Calculations on the (001) surface plane of Pt2Ta [I4/mmm] (12.6 Å film) with DFT (r2SCAN) yield a surface energy of 2.42 J/m2.
With hybrid DFT (HSE06), we obtain for a neutral Te vacancy (site 6 of 6) in CdHgZnTe3 [P3m1] (36-atom cell) a mean outward shift of the defect site's first shell of neighbours of -0.411 Å and a largest shift of a host atom of 0.711 Å.
Calculations on Pt4Co2CuFe2 [C2/m] with MACE-MPA-0 (machine-learned potential) yield a transverse speed of sound in a polycrystal of 2.266 km/s and an elastic Debye temperature of 316.8 K.
With PBEsol+DMFT, we obtain for the (11-20) surface plane of PdPtSrO6 [P312] (5.2 Å film) a largest lasting moment of a d shell in the paramagnet of 0.033 μB and a largest instantaneous moment of a d shell of 1.128 μB.
With MS-PBEl, we obtain for the (100) surface plane of Pd3Ca2Sb2 [C2/m] (9.9 Å film) a work function of 3.52 eV.
With hybrid DFT (HSE06), we obtain for the (010) surface of SrCuBiS3 [P21/m] (7.9 Å film) a computed smallest direct gap of 2.155 eV.
Calculations on the (110) surface plane of Al5PtRh4 [P4/mmm] (4.2 Å film) with DFT (r2SCAN) yield a density of states within about 0.2 eV of the Fermi level of 0.493 states/eV per atom.
With PET-OMat-S (machine-learned potential), we obtain for Ga3AgPtPd3La2 [Cm] a shear modulus (Hill average) of 13.15 GPa, a Young's modulus (Hill average) of 37.60 GPa, a highest zone-centre vibration of the computed cell of 234.0 cm⁻¹, an energy of mixing from La2Pd4AgGa3 and La2Pt4AgGa3 in the P-4m2 structure of -3.374 meV/atom, a Poisson's ratio (Hill average) of 0.430 and a longitudinal speed of sound in a polycrystal of 3.429 km/s.